With LAK with a full core hole on r²SCAN geometries, we obtain for an O atom (neighbours Ga at 1.89 Å (which has 4 O), Zn at 1.91 Å (3 O), Ga at 2.03 Å (3 O); 2.69 Å from the defect) at an O vacancy (charge 0; the missing O was bonded to 2 Ga and 1 Zn; nearest metals Ga at 1.5 Å, Ga at 1.7 Å, Zn at 2.6 Å, Zn at 3.2 Å and Ga at 3.6 Å) in Ga-Zn-O in the amorphous phase (Ga:Zn at. ratio 2:1) (1 eV broadening, energies calibrated against the measured ZnO peak) (remark: not checked against measurements; a learned potential made the glass) a X-ray absorption cross-section σ at O K-edge peak 1 of 2 of 1.49 Mb and a maximum cross-section σ$_{max}$ of O K-edge absorption peak 2 of 2 of 0.79 Mb.
With PBEsol on r²SCAN+rVV10 geometries, we obtain for an isolated slab with 6 metal-atom layers built from bulk ferroelectric Pca21 ZrO$_2$ in the (111) orientation (P ∥ c, 1 OH⁻ (positive face) and 1 H⁺ (negative face) per 46 Å² cell, with 2 Y in place of Zr and 1 missing O, dopants in the +P face's outermost cation layer) (remark: the same calculation in r2SCAN+rVV10 missed its lab check; includes a lasting rearrangement of the host) a ΔE$_{seg}$ of Y from the middle of the slab (favorable if < 0) of -0.948 eV per Y.
Calculations on a single interstitial In atom in a-HfO$_2$ (net charge 0, mean of per-cell minimum-energy sites) with r2SCAN (remark: a learned potential made the glass; charge or spin leaves the guest in some cells) yield a Bader charge on the In atom of 0.71 e and a total magnetisation of 1 Bohr magnetons.
With PBEsol ΔSCF on r²SCAN+rVV10 geometries, we obtain for a surface N atom (bonded to 5 Ti, and to Ti of the adsorbate; level with the adsorbate-free surface's top heavy atom) beside the adsorbed product of the step TiCl3* → TiCl2* + Cl* (earlier: TiCl4 dissociates at its bond to Cl) on clean TiN(100) slab (0.86 nm⁻² coverage) (remark: its lab check passed, but had no case like this; the product may have lower forms) a N 1s core-level binding energy (CLBE, Fermi-level reference, aligned to one measured peak) of 397.60 eV and a XPS chemical shift of N 1s from the substrate component of 0.17 eV.
Calculations on H_i defect in amorphous Ga-Sn-Zn oxide, cation ratio Ga:Sn:Zn = 1:2:4 (charge +1, hydroxyl configuration, O coordinated to Sn at 2.00 Å and Zn at 2.07 Å, second-nearest O to H at 1.75 Å) with r2SCAN (remark: a learned potential made the glass; this method's wavenumbers just missed their lab check) yield a harmonic vibrational frequency of the O-H stretch of 3188 cm^-1, an O-H bond length of 0.991 Å and a Bader charge on H of 0.62 e.
Calculations on the etch step PF3(g) → F (on 1 Al) + PF2 (on 2 Al and 1 O) (PF3 breaking its P-F bond) on Al$_2$O$_3$(1-102) (α phase, clean surface) (simulation cell of 1.22 nm²) with r²SCAN+rVV10 (remark: the path starts from an adduct; the saddle covers only a later part of the step) yield a zero-point correction to the activation barrier (from the start of the path) of 0.00 eV.
Calculations on grain boundary diffusion of Si in bcc W along the Σ3(111)[1-10] symmetric tilt boundary with PBEsol (remark: the same calculation in r2SCAN missed its lab check) yield an E$_a$ along [1-10], with any defect formation energy included of 2.34 eV, an E$_a$ along [11-2], with any defect formation energy included of 2.34 eV, an activation energy difference relative to bulk diffusion, along the easiest direction of -2.64 eV and a lowest grain-boundary diffusion activation energy relative to bulk, including the segregation energy of -4.04 eV.
With DD-r²SCAN, we obtain for the point defect Rh$_{Hf}$ in ordered Hf$_{0.5}$Zr$_{0.5}$O$_2$ (Pc, monoclinic) (net spin moment: 1 μB for charge 0, 0 μB for charge -1) (remark: such values missed their lab check) a vertical luminescence energy for conduction-band electron capture, initial defect charge 0 of 3.13 eV and a vertical excitation energy from the defect level to the CBM, initial charge state -1 of 4.98 eV.
Calculations on the reaction Hf* + 4 F* + 3 Sn(acac)2(g) → Hf vacancy + HfF(acac)3(g) + 3 SnF(acac)(g) at a top Hf atom (originally bonded to 6 F) on HfF4(-111) (1.78 nm² cell) with r²SCAN+rVV10 (remark: this method missed its lab check on which materials etch) yield a total reaction energy per atom removed of 1.96 eV.
With r²SCAN molecular dynamics, we obtain for one impact of a neutral 75 eV Ar atom on rearranged form of bare β-Si3N4(0001) (incident along the normal, aimed at a point 0.1 Å from the highest Si atom, on a line that passes 0.10 Å from Si 0.6 Å below the top and 1.66 Å from N at the top, slab at 0 K, depths below the host's highest atom, negative above it) (remark: one trajectory, not a mean) a shortest projectile–atom distance in the 34.6 fs snapshot of 2.38 Å, a shortest projectile–atom distance in the 61 fs snapshot of 2.99 Å, a shortest projectile–atom distance in the 84.7 fs snapshot of 2.76 Å, a shortest projectile–atom distance in the 108.2 fs snapshot of 3.19 Å and a shortest projectile–atom distance in the 130.5 fs snapshot of 3.61 Å.
Calculations on (0001)-oriented GaN with NH$_2$ (θ = 0.75) and NH$_3$ (θ = 0.25) on separate top Ga atoms, after Br-for-NH$_2$ substitution at an areal density of 1.0 × 10¹⁴ cm⁻² (surface area of 1.05 nm² per cell) with r²SCAN+rVV10 (remark: the polar slab has an unscreened field) yield a back bonds broken per computational cell of 0.
With r²SCAN+rVV10, we obtain for one Nb atom on free-standing monolayer 1T-HfSe2 with two Se vacancies, one in each face and as close as they can be (where it lands) (remark: this method missed its lab check) an atom–sheet distance, measured from the sheet's mid-plane of 1.79 Å.
With HISS, we obtain for interstitial H near the interface of amorphous Y2O3 on amorphous SiO2 (1.3 Å into the amorphous SiO2 from interface 1, bonded to 1 O at charge +1, bonded to 1 Si at charge -1) (remark: one site in one model; shallow levels aren't counted; includes a wider rearrangement of the stack) a stable charge state at the a-Y$_2$O$_3$ VBM of 1 e and an equilibrium defect charge in the n-type limit, E$_F$ = E$_C$ of amorphous Y$_2$O$_3$ of -1 e.
Calculations on a B atom (bonded to 3 Cl, and to N of the surface) of intact adsorbed BCl3 on bare cubic TaN(100), distorted (coverage 0.65 per nm²) with r²SCAN on r²SCAN+rVV10 geometries (remark: the thin slab distorts; the surface is metastable, as it has a lower form; a bond of the surface opens) yield an initial-state Bader charge of B (no core hole) of 2.08 e, a Bader charge on B in the core-hole state, including the charge of the hole of 0.71 e and an adsorbate Bader electron gain in the core-hole state (overstates charge transfer) of 1.16.
With r2SCAN, we obtain for an O atom (bonded to 2 Ga and 1 Zn; 3.78 Å from the defect) at interstitial H (charge -1; as H on metal; nearest metals Ga at 1.6 Å, Ga at 2.7 Å, Ga at 3.2 Å, Ga at 3.2 Å and Zn at 3.4 Å) in amorphous Ga-Zn oxide (Ga:Zn = 5:1) (remark: such values missed their lab check; a learned potential made the glass; usually not the lowest form at this charge; includes a lasting rearrangement of the glass) an oxygen-17 quadrupolar coupling C_Q of 4.78 MHz and a η$_Q$ of 0.56.
Calculations on a Ti atom (bonded to 4 Cl, and to 2 N of the surface) of intact adsorbed TiCl4 on AlN(10-10) with 1 ML of NH$_2$ on Al and 1 ML of H on N (1 ML = one per top-layer atom of that element) (1.08 nm⁻² coverage) with r²SCAN ΔSCF on r²SCAN+rVV10 geometries (remark: not checked against measurements; less sure for a transition metal in a compound) yield an initial-state contribution to the titanium 2p3/2 chemical shift from titanium with 4 bonded chlorine neighbours in TiCl$_4$ vapour of -1.51 eV.
Calculations on Ar migration by the interstitial mechanism in CoAl (Pm-3m) (under 1 bar of Ar, as if the solution stayed dilute and no compound formed) with PBEsol + harmonic transition-state theory on rescaled r²SCAN geometries and vibrations (remark: not checked against measurements; run without spin, though r2SCAN would give the crystal moments; the small cell strains the interstitial, raising its energy; the small cell strains the saddle, raising its energy) yield a common logarithm of the permeability coefficient in atoms per metre per second at 100 °C of -160.5, a common logarithm of the permeability coefficient in atoms per metre per second at 400 °C of -82.1 and a common logarithm of the permeability coefficient in atoms per metre per second at 800 °C of -45.8.
Calculations on the point defect Zn$_{Sn}$ in tetragonal rutile tin(IV) oxide (charge +2, spin 2, about C2v symmetry, nucleus: Sn with 6 O at 2.06 to 2.10 Å, 4.24 Å from the atom with the most spin, mean of 4 alike) with r²SCAN on HSE06 geometries (remark: a lower, rearranged state exists; the isotropic part lacks core polarization) yield an isotropic ¹¹⁹Sn hyperfine coupling constant A$_{iso}$ of 10.8 MHz and an anisotropic part (A∥ − a)/2 of the ¹¹⁹Sn hyperfine interaction of -0.27 MHz.
Calculations on the gas-phase oxidative addition Ru(CH3)Cp(CO) + H2O → RuH(CH3)Cp(OH)(CO) with ωB97M-V//ωB97X-D3(BJ) yield a ratio of the Eckart tunneling-corrected to the uncorrected rate constant for the highest TS at 100 °C of 1.9, a ratio of the Eckart tunneling-corrected to the uncorrected rate constant for the highest TS at 200 °C of 1.5, a ratio of the Eckart tunneling-corrected to the uncorrected rate constant for the highest TS at 300 °C of 1.3 and a ratio of the Eckart tunneling-corrected to the uncorrected rate constant for the highest TS at 400 °C of 1.2.
Calculations on gaseous ZrCpMe3 (name: (cyclopentadienyl)trimethylzirconium) with binary-encounter-Bethe (BEB) theory on Hartree-Fock orbitals with an ωB97M-V threshold (remark: not checked against measurements) yield a total electron impact ionisation cross-section at 10 eV of 0.505 Å², a total electron impact ionisation cross-section at 12 eV of 2.07 Å² and a total electron impact ionisation cross-section at 15 eV of 4.52 Å².
Calculations on a (Si2Ga)≡N• dangling bond near the Si$_3$N$_4$/polar Al$_{0.25}$Ga$_{0.75}$N interfaces (1.4 Å into the amorphous Si3N4 from interface 1, the metal face, (0001), of Al0.25Ga0.75N against Si3N4, total charge 0, reaction: N-H + H′2 → N-H′ + HH′) with RPBE (remark: one path at one site in one model; not checked against measurements) yield an energy of the initial state with respect to a lone neutral passivated site and a free H$_2$ molecule of 0.84 eV and an E$_{FS}$ relative to isolated neutral passivated site + H$_2$(g) of 0.84 eV.
Calculations on the Li$_{Zn}$–Li$_{Zn}$ center in monoclinic indium gallium zinc oxide (P2/m, monoclinic) (ordered cation arrangement, net magnetization 1 μB (q = -1), 0 μB (q = -2)) with HSE06 + one-dimensional multiphonon theory (remark: the pair isn't bound at some charges; from an extrapolated curve; other routes probably dominate; such values missed their lab check badly, and real capture can be far faster) yield a hole capture cross-section σ$_p$ at 300 K via direct multiphonon emission, defect charge q = -2 before capture of 2e-15 cm², a hole capture cross-section σ$_p$ at 150 K via direct multiphonon emission, defect charge q = -2 before capture of 4.6e-15 cm², a hole capture cross-section σ$_p$ at 450 K via direct multiphonon emission, defect charge q = -2 before capture of 1.2e-15 cm², a direct multiphonon hole capture coefficient at 300 K for the defect in charge state -2 of 1.6e-08 cm³/s and an apparent activation energy E$_σ$ for hole capture at charge -2, from the cross-section near 300 K of -0.03 eV.
With PBEsol on r²SCAN geometries, we obtain for interstitial La in a-SiCN:H with 39 at.% H (net charge 0, mean of per-cell minimum-energy sites) (remark: not checked against measurements; the glass is a bond-switching model) a dissolution energy relative to bulk La of 0.04 eV.
With r²SCAN ΔSCF, we obtain for a Hf atom (bonded to 6 O at 2.01 to 2.78 Å, 1 F at 2.14 Å and 1 N at 2.73 Å; bonded to the added F; 2.8 Å into the amorphous HfO2 from the electrode's outer plane) at F on O's site (2.0 Å into the amorphous HfO2 from the electrode's outer plane) in a stack of TiN(001)/a-HfO$_2$/TiN(001) stack (remark: atoms' shifts narrowly missed their lab check; one small model of the interface; the stack has a lower, rebuilt form; without the defect, a final state screened by an electron from the metal, up to 1 eV under the poorly screened one; a final state screened by an electron from the metal, up to 1 eV under the poorly screened one; the frozen core made Hf's shifts 21% too large in test molecules) a Hf 4f binding energy shift with respect to the same atom without the defect of 0.25 eV.